DFT results

According to PET-OMAD-S (machine-learned potential), RuOs$_3$Si$_4$ in Im-3m, No. 229 has a shear modulus (Hill average) of 128.5 GPa, a Young's modulus (Hill average) of 333.6 GPa, a highest zone-centre vibration of the computed cell of 321.7 cm⁻¹, an energy of mixing from OsSi and RuSi in the Pm-3m structure of 1.335 meV/atom, a Poisson's ratio (Hill average) of 0.298 and a longitudinal speed of sound in a polycrystal of 5.875 km/s. According to DFT (PBEsol), α-Al (-1% axial strain in the [001] direction) has a phonon-limited resistivity at 300 K of 2.3 μΩ cm. Measurements on unstrained Al (fcc, Fm-3m) find a resistivity of 2.65 μΩ cm (300 K).